Crystal; Space group; Case; Functional; Remark; Formation enthalpy [eV/atom]
rhombohedral SnGe2C2; R3m; -; DFT-PBE; -; 0.85
ordered Sn0.5Ge0.5S; -; two-dimensional (2D) nanosheet; MS2; doubtful: it includes the strain energy of another functional's geometry; -0.32
RuCoNiSi6; I4mm; -; DFT-r2SCAN; doubtful: it includes the strain energy of another functional's geometry; -0.36
hexagonal barium zirconium trisilicate; P-6c2; -; MACE-MPA-0 (machine-learned potential); -; -3.19
rhombohedral Ga6InAs2Sb5; R3m; -; SevenNet-l3i5 (machine-learned potential); -; -0.16
orthorhombic AuAgO; Cmme; -; DFT-PBEsol; -; 0.00
triclinic sodium manganese(III) oxide; P-1; -; DFT-r2SCAN; doubtful: it includes the strain energy of another functional's geometry; -2.11
monoclinic Co2FeLi3O6; C2/m; -; PBE+U; -; -1.83
rhombohedral ReSSe; R3m; -; LAK; doubtful: it includes the strain energy of another functional's geometry; -0.11
tetragonal IrNaSi3; I4mm; -; DFT-PBEsol; -; -0.28
TiSiC2; P3m1; P3m1 order with 25% unlike pairs; revPBE; doubtful: it includes the strain energy of another functional's geometry; -0.15
WSeTe; -; two-dimensional (2D) nanosheet; DFT-PBEsol; -; -0.29
orthorhombic AuPAsI; Pmm2; -; r²SCAN+rVV10; doubtful: it includes the strain energy of another functional's geometry; 0.31
Ag2Hg3Cl4Br; R3m; -; DFT-PBE; -; -0.31
cubic Mg4GeBr4; P-43m; -; DFT-PBEsol; -; -0.81
cubic SnZrSrBaO6; F-43m; -; DFT-r2SCAN; -; -3.08
monoclinic NiCoMn2; P2/m; -; DFT-PBEsol; "not the ground state; doubtful: it includes the strain energy of another functional's geometry"; 0.17
trigonal Ga3PAs2; P3m1; -; PET-OMat-S (machine-learned potential); -; -0.35
orthorhombic SnTi2Ba3O9; Pmm2; -; DFT-PBEsol; -; -2.95
orthorhombic Zn2CdMgO4; Ima2; -; SevenNet-0 (machine-learned potential); -; -1.61
Pb2SSe; P4/mmm; -; PW91; doubtful: it includes the strain energy of another functional's geometry; -0.66
monoclinic Ta3WSTe7; Pm; -; DFT (LDA); doubtful: it includes the strain energy of another functional's geometry; -0.35
orthorhombic AlCuRe2; Pmmm; -; r²SCAN+rVV10; doubtful: it includes the strain energy of another functional's geometry; 0.22
trigonal Cd2BaCTe; P3m1; -; DFT-PBE; -; 0.03